Within rev-vdW-DF2, ZnPbGe4N2 (space group P-6m2) (remark: doubtful: it includes the strain energy of another functional's geometry) is found to have a formation enthalpy of 0.3 eV per atom.
K₄Au₂PBi (space group Amm2) was studied in DFT (PBEsol) (remark: doubtful), where its mh* (harmonic average over directions) equals 1.154 m0.
EuLi₄P₃ (space group P4/mmm) was studied in DFT (PBEsol), where its transverse sound velocity vt of the polycrystalline aggregate equals 3.346 km s⁻¹ and its θD^el equals 431.8 K.
RbVN₂ (space group Fd-3m) was studied in DFT-LDA, where its effective mass of electrons equals 0.19 m0.
C₃H₆N₁₀O₃ (space group P1) was studied in r2SCAN+rVV10, where its calculated band-gap energy equals 1.4 eV.
Within LAK, PtCo3Ga4 (space group R3) is found to have a total magnetic moment per atom of 0.4 μB per atom.
Within r2SCAN+rVV10, Ni₂SSe₂ (space group R-3m) (at 3 GPa) is found to have an electronic DOS in a window of about ±0.2 eV centered on the Fermi energy of 0.589 states/eV per atom.
Within DFT (PBEsol), Y4Co3Zn (space group Pmm2) (-0.5% biaxial strain in the (010) plane) is found to have a total magnetic moment per atom of 0.1 μB per atom.